DFT results

Calculations on the (111) facet of B12Th (Fm-3m, cubic) with r²SCAN yield a surface energy γ of 2.8 J m⁻². With r²SCAN, we obtain for the (210) facet of cubic CoO3Sr a surface energy γ of 1.0 J m⁻². With r²SCAN, we obtain for the (20-23) surface of LaScCu4 (P6/mmm) a surface energy γ of 1.3 J m⁻². With r²SCAN, we obtain for the (100) facet of CuPZr4 (P4/mcc, tetragonal) a surface energy γ of 2.0 J m⁻². Calculations on the (112) facet of Al5Fe2Ti (I4/mmm, tetragonal) with r²SCAN yield a surface energy γ of 1.7 J m⁻². With r²SCAN, we obtain for the (110) facet of cubic Laves phase Ir2Y a surface energy γ of 2.2 J m⁻². Calculations on the (10-2) facet of O9Sr3W2 (C2/c, monoclinic) with r²SCAN yield a surface energy γ of 0.7 J m⁻². Calculations on the (100) facet of HfSi2Ti3 (Fmm2, orthorhombic) with r²SCAN yield a surface energy γ of 2.4 J m⁻². Calculations on the (11-26) surface of ScFeCo2 (R-3m) with r²SCAN yield a surface energy γ of 2.2 J m⁻². With r²SCAN, we obtain for the (001) surface of Cd2SnGeP4 (I-4) a surface energy γ of 0.8 J m⁻². With r²SCAN+rVV10, we obtain for the (001) facet of SeTaTi (P4/nmm, tetragonal) a surface energy γ of 0.3 J m⁻². Calculations on the (100) surface of ScV3O9 (P21/m) with r²SCAN yield a surface energy γ of 0.4 J m⁻². With r²SCAN+rVV10, we obtain for the (001) facet of O3SrZr (Cmcm, orthorhombic) a surface energy γ of 1.4 J m⁻². Calculations on the (112) surface of Y4UPd15 (P4/mmm) with r²SCAN yield a surface energy γ of 1.7 J m⁻². With r²SCAN+rVV10, we obtain for the (312) surface of CuAsTe (Pnma) a surface energy γ of 0.5 J m⁻². As measured, Co (β (HCP), P63/mmc) has a mean surface energy of 2.1 J/m². With r²SCAN, we obtain for the (0001) facet of hcp Co a surface energy γ of 2.2 J m⁻². With r²SCAN+rVV10, we obtain for the (0001) surface of WOs3 (P63/mmc) a surface energy γ of 3.3 J m⁻². Calculations on the (0001) facet of BY (R-3m, rhombohedral) with r²SCAN+D4 yield a surface energy γ of 1.0 J m⁻². Calculations on the (20-1) facet of GeNaO5Ta (C2/c, monoclinic) with r²SCAN yield a surface energy γ of 1.2 J m⁻². With r²SCAN+rVV10, we obtain for the (100) facet of N6S5 (C2/c, monoclinic) a surface energy γ of 0.2 J m⁻². Calculations on the (22-1) surface of CdZn2Se3 (Cc) with r²SCAN+rVV10 yield a surface energy γ of 0.7 J m⁻². Calculations on the (101) surface of LiSb3O8 (P21/c) with r²SCAN yield a surface energy γ of 1.5 J m⁻². With GGA-PBEsol, we obtain for the (10-10) facet of C2GaTi3 MAX phase a surface energy γ of 2.2 J m⁻². With r²SCAN+rVV10, we obtain for the (11-20) facet of Ga5Li (P6/mmm, hexagonal) (remark: perhaps lowered by a distortion) a surface energy γ of 0.4 J m⁻².